* Ni2Si in Pnma, orthorhombic, phosphorus interstitial defect (P_i): PBEsol (remark: not checked against measurements; a host atom left its site as it relaxed) formation energy relative to the most stable P site in the extreme Ni-rich limit, where a native defect has zero formation energy 4.75 eV, formation energy relative to the most stable P site in the extreme Si-rich limit, where a native defect has zero formation energy 2.58 eV, formation energy relative to the most stable P site, at the midpoint of the chemical potential range 3.67 eV
* Si2Ti in Cmcm, orthorhombic, phosphorus on the silicon site (PSi), Si 4c site with nearest-neighbor Si at 2.38 Å: PBEsol (remark: not checked against measurements) formation energy relative to the most stable P site in the extreme Ti-rich limit, where a native defect has zero formation energy 0.00 eV, formation energy relative to the most stable P site in the extreme Si-rich limit, where a native defect has zero formation energy 0.00 eV, formation energy relative to the most stable P site, at the midpoint of the chemical potential range 0.00 eV